Simulation summary

Calculations on a potassium-on-barium substitution (K(Ba)) in Ba2Bi2O5 (P2_1/c, No. 14) (in the growth that favours it most) with r2SCAN with HSE06 band edges yield an E_form at the VBM (q = -1) of 1.46 eV. With HSE06, we obtain for the (10-1) surface of MgHgS2 (Cm) (ending in MgHgS2 over MgHgS, from the bulk band edges) an electron affinity (EA) of 4.6 eV. With r2SCAN+rVV10, we obtain for a (0 0 1) slab of Sr3BiP (Pnma, No. 62) (outermost layer 2 Sr, subsurface Sr) an E_surf of 0.7 J m⁻². Calculations on a (0001) slab of ilmenite-type LiNbO3 (outermost layer Li, subsurface 3 O, from the bulk band edges) with HSE06 yield an electron affinity (EA) of 2.2 eV. Experimentally, LiNbO3 (R3c) has an electron affinity of 1.5 eV.